cadmium beryllium selenide (CdBe2Se3) in #43 was studied in DFT (r2SCAN), where its net magnetic moment equals 0.0 μB/atom.
Within DFT (r2SCAN), iridium molybdenum nitride (Ir7MoN16) in #1 (remark: the magnetic order is undecided) is found to have a net magnetic moment of 0.0 μB/atom.
yttrium magnesium nickel germanide (YMgNi2Ge2) in #164 was studied in DFT-PBEsol, where its net magnetic moment equals 0.0 μB/atom.
ScMoO2 in P2/c was studied in r2SCAN+rVV10, where its net magnetic moment equals 0.0 μB/atom.